DFT results

## orthorhombic MnFeNi2 in #47, +2.4% biaxial strain in the (001) plane
DFT (PBEsol) results
remark: not the ground state
mean density of states in a window of roughly ±0.2 eV centred on EF: 1.313 states/eV per atom
average Fermi velocity: 2.265 10⁵ m/s
DOS spin polarization near EF: 35.23 %
maximum spin magnetic moment on a single atom: 2.339 μ_B
elastic strain energy: 16.09 meV per atom
half-trace of the in-plane stress tensor (compression negative): 9.289 GPa

## tetragonal MgTa2O6 in #136, +3.6% uniaxial strain along [001], other dimensions held
PET-MAD-S 1.6 (machine-learned potential) results
elastic strain energy: 16.44 meV per atom
uniaxial stress (tension positive): 12.53 GPa

## monoclinic Pd3AgCu2Sn2 in #6, +1.6% biaxial strain in the (001) plane, other dimensions held
DFT (PBE) results
average nearest-neighbour interatomic distance: 2.753 Å
shortest Cu–neighbor distance in the first coordination shell: 2.731 Å
largest Cu–ligand distance in the first coordination shell: 3.358 Å

## hexagonal ordered Sn0.5Si0.5C in #186
DFT (PBEsol) results
lattice parameter along the a axis: 3.320 Å
unit-cell edge length c: 10.92 Å
mass density: 5.439 g cm⁻³
average nearest-neighbour interatomic distance: 1.951 Å
shortest Sn–neighbor distance in the first coordination shell: 2.096 Å
largest Sn–ligand distance in the first coordination shell: 2.194 Å

## cubic ordered Sr0.5Ba0.5HfO3 in #225
SevenNet-l3i5 (machine-learned potential) results
softest optical mode frequency at q = 0 (negative if unstable): -107.8 cm-1

## diopside (CaMgSi2O6), +2% biaxial strain in the (001) plane
DFT (r2SCAN) results
average electron effective mass: 0.45 m₀

## orthorhombic ordered ZnS0.2Se0.6Te0.2 in #44, +3% biaxial strain in the (001) plane
PET-OMAD-S (machine-learned potential) results
elastic strain energy: 9.119 meV per atom
half-trace of the in-plane stress tensor (compression negative): 2.096 GPa

## orthorhombic In7P5As2 in #44, Imm2 order with 48% unlike pairs
PBE+D3 results
formation energy from the elements: -0.25 eV/atom